formula, symmetry, theory, mh* along the lightest direction [m_e], mh* along the heaviest direction [m_e], splitting between the spin-up and spin-down valence band maxima [eV], energy separation to the next band at the valence band maximum [eV]
BN, "P6₃mc, No. 186", r2SCAN+rVV10, 0.86, 1.24, 0.00, 0.00